When wurtzite ZnO (P63mc) (+2% uniaxial strain along [1-100], other dimensions held) is calculated with DFT-LDA, the average nearest-neighbor distance is 1.957 Å, the minimum distance from O to its nearest neighbors is 1.957 Å and the distance from oxygen to the furthest atom in its first coordination sphere is 1.963 Å. When ordered Ta$_{1.5}$Nb$_{0.5}$O$_5$ (No. 6) ((001) plane strained biaxially by +1%) is calculated with DFT (PBEsol), the energy relative to the unstrained structure is 2.338 meV/atom and the mean in-plane normal stress in the tension-positive convention is 3.014 GPa.